Computed values

Neutral palladium on the copper site (site 2 of 2) in CaPd6Cu6 (C2/m, #12) (26-atom simulation cell) was studied in r²SCAN, where its mean radial shift ⟨Δr⟩ of the defect's first neighbours (negative if inward) equals 0.049 Å and its maximum displacement of a host atom from its unrelaxed position equals 0.066 Å.

A neutral Sr vacancy in Ba8Sr2Ca (P-1) (33-atom cell) was studied in r²SCAN, where its mean radial shift ⟨Δr⟩ of the defect's first neighbours (negative if inward) equals -0.178 Å and its maximum displacement of a host atom from its unrelaxed position equals 0.297 Å.

A neutral strontium vacancy defect (site 1 of 2) in Sr3LaTaAl3O12 (Amm2, #38) (40-atom simulation cell) was studied in r²SCAN, where its mean radial shift ⟨Δr⟩ of the defect's first neighbours (negative if inward) equals 0.067 Å and its maximum displacement of a host atom from its unrelaxed position equals 0.084 Å.

Within r²SCAN, a neutral Sn-on-Te antisite (next to 2 Ba and 4 Sn) in BaSn2Te3 (Pmc21) (24-atom cell) is found to have a mean radial shift ⟨Δr⟩ of the defect's first neighbours (negative if inward) of -0.070 Å and a maximum displacement of a host atom from its unrelaxed position of 0.280 Å.

Within r²SCAN, a neutral scandium vacancy defect (site 2 of 3) in Sc2InN3 (P4/mmm, #123) (48-atom simulation cell) is found to have a mean radial shift ⟨Δr⟩ of the defect's first neighbours (negative if inward) of 0.140 Å and a maximum displacement of a host atom from its unrelaxed position of 0.191 Å.

Within r²SCAN, a neutral germanium vacancy defect (next to 2 Ge and 2 Si) in ordered Ge0.6Si0.4 (I4_1/amd, #141) (30-atom simulation cell) (remark: doubtful: a label or description may not fit the structure that was computed) is found to have a mean radial shift ⟨Δr⟩ of the defect's first neighbours (negative if inward) of -0.592 Å and a maximum displacement of a host atom from its unrelaxed position of 2.161 Å.

A neutral hafnium vacancy defect (next to 6 C) in Hf3AlCN (P-3m1, #164) (48-atom simulation cell) was studied in r²SCAN, where its mean radial shift ⟨Δr⟩ of the defect's first neighbours (negative if inward) equals 0.109 Å and its maximum displacement of a host atom from its unrelaxed position equals 0.111 Å.

Within r²SCAN, a neutral silicon vacancy defect (site 6 of 6) in Sn2Si6C7Ge (Cm, #8) (32-atom simulation cell) (remark: doubtful: the cell, or its vacuum, may be too small for this result) is found to have a mean radial shift ⟨Δr⟩ of the defect's first neighbours (negative if inward) of 0.451 Å and a maximum displacement of a host atom from its unrelaxed position of 0.847 Å.

A neutral S-on-Te antisite (site 4 of 4) in WMoS2Te2 (Pm) (24-atom cell) was studied in r2SCAN+rVV10, where its mean radial shift ⟨Δr⟩ of the defect's first neighbours (negative if inward) equals -0.050 Å and its maximum displacement of a host atom from its unrelaxed position equals 0.100 Å.

A neutral tungsten vacancy defect in TaWSi (Pnma, #62) (24-atom simulation cell) was studied in r²SCAN, where its mean radial shift ⟨Δr⟩ of the defect's first neighbours (negative if inward) equals -0.068 Å and its maximum displacement of a host atom from its unrelaxed position equals 0.242 Å.

Within r²SCAN, a neutral In-on-Pd antisite (site 4 of 4) in Mg2Pd9In (P4/mmm) (24-atom cell) is found to have a mean radial shift ⟨Δr⟩ of the defect's first neighbours (negative if inward) of 0.037 Å and a maximum displacement of a host atom from its unrelaxed position of 0.178 Å.

Within r²SCAN, a neutral Au vacancy (14-fold site) in CaPd4Au8 (C2/m) (26-atom cell) is found to have a mean radial shift ⟨Δr⟩ of the defect's first neighbours (negative if inward) of -0.043 Å and a maximum displacement of a host atom from its unrelaxed position of 0.228 Å.

Within r2SCAN+D3(BJ), a neutral selenium vacancy defect (site 4 of 7) in SnPt3SSe7 (P3m1, #156) (36-atom simulation cell) is found to have a mean radial shift ⟨Δr⟩ of the defect's first neighbours (negative if inward) of -0.003 Å and a maximum displacement of a host atom from its unrelaxed position of 0.101 Å.

Within r²SCAN, neutral phosphorus on the arsenic site in Al6NP4As (Pm, #6) (48-atom simulation cell) is found to have a mean radial shift ⟨Δr⟩ of the defect's first neighbours (negative if inward) of -0.056 Å and a maximum displacement of a host atom from its unrelaxed position of 0.063 Å.

Within HSE06, a neutral Al vacancy (site 2 of 3) in GaAl5P6 (R3) (48-atom cell) is found to have a mean radial shift ⟨Δr⟩ of the defect's first neighbours (negative if inward) of -0.003 Å and a maximum displacement of a host atom from its unrelaxed position of 0.032 Å.

A neutral sulfur vacancy defect (next to 1 Cd and 3 Zn) in ordered Cd0.4Zn0.6S0.6Se0.4 (Cm, #8) (30-atom simulation cell) was studied in HSE06, where its mean radial shift ⟨Δr⟩ of the defect's first neighbours (negative if inward) equals 0.033 Å and its maximum displacement of a host atom from its unrelaxed position equals 0.736 Å.

Within r²SCAN, neutral carbon on the aluminum site (15-fold site) in Ta3CrAl2C2 (P3m1, #156) (32-atom simulation cell) is found to have a mean radial shift ⟨Δr⟩ of the defect's first neighbours (negative if inward) of 0.001 Å and a maximum displacement of a host atom from its unrelaxed position of 0.071 Å.

A neutral titanium vacancy defect in Ti2TaZn6 (P6/mmm, #191) (27-atom simulation cell) was studied in r²SCAN, where its mean radial shift ⟨Δr⟩ of the defect's first neighbours (negative if inward) equals -0.004 Å and its maximum displacement of a host atom from its unrelaxed position equals 0.077 Å.

A neutral hafnium vacancy defect (site 1 of 2) in HfTaNbN3 (P3m1, #156) (48-atom simulation cell) was studied in r²SCAN, where its mean radial shift ⟨Δr⟩ of the defect's first neighbours (negative if inward) equals 0.044 Å and its maximum displacement of a host atom from its unrelaxed position equals 0.071 Å.

Neutral aluminum on the titanium site (next to 8 Al, 1 Ta and 3 Ti) in Ti5TaAl6 (Cmmm, #65) (36-atom simulation cell) was studied in r²SCAN, where its mean radial shift ⟨Δr⟩ of the defect's first neighbours (negative if inward) equals -0.013 Å and its maximum displacement of a host atom from its unrelaxed position equals 0.076 Å.

A neutral lanthanum vacancy defect (12-fold site) in La5Ag2Sb (I4/mcm, #140) (32-atom simulation cell) was studied in r²SCAN, where its mean radial shift ⟨Δr⟩ of the defect's first neighbours (negative if inward) equals -0.084 Å and its maximum displacement of a host atom from its unrelaxed position equals 0.587 Å.

A neutral scandium vacancy defect (next to 1 Ga, 7 Ru and 6 Sc) in Sc4Ru3Ga (R-3m, #166) (32-atom simulation cell) was studied in r²SCAN, where its mean radial shift ⟨Δr⟩ of the defect's first neighbours (negative if inward) equals -0.266 Å and its maximum displacement of a host atom from its unrelaxed position equals 2.820 Å.

Within r²SCAN, a neutral Mg vacancy (site 1 of 2) in Mg2ScVO6 (R3) (40-atom cell) is found to have a mean radial shift ⟨Δr⟩ of the defect's first neighbours (negative if inward) of 0.130 Å and a maximum displacement of a host atom from its unrelaxed position of 0.239 Å.

Within r2SCAN+D3(BJ), neutral indium on the selenium site (site 4 of 4) in In3Se2S (P3m1, #156) (48-atom simulation cell) is found to have a mean radial shift ⟨Δr⟩ of the defect's first neighbours (negative if inward) of -0.077 Å and a maximum displacement of a host atom from its unrelaxed position of 0.077 Å.